Computed values

Crystal  System  Functional  Remark  Result
perovskite SrHfO3:Na,F (1 Na_Sr + 1 F_O per 8 f.u.)  lowest-energy configuration found, zero stress, space group Pm  r²SCAN+rVV10  not checked against measurements  oxygen character of the valence-band-edge states 0.94; normalized projection of the CBM onto Hf atoms 0.83; normalized projection of the CBM onto Sr atoms 0.11; normalized projection of the CBM onto O atoms 0.06
TiO2:Sc,Li (rutile, 1 Sc_Ti + 1 Li_i in 16 f.u.)  lowest-energy configuration found, zero stress, space group P1  r²SCAN+rVV10  not checked against measurements; the rutile cell can't hold a distortion that may lower it  oxygen character of the valence-band-edge states 0.97; normalized projection of the CBM onto Ti atoms 0.94; normalized projection of the CBM onto O atoms 0.05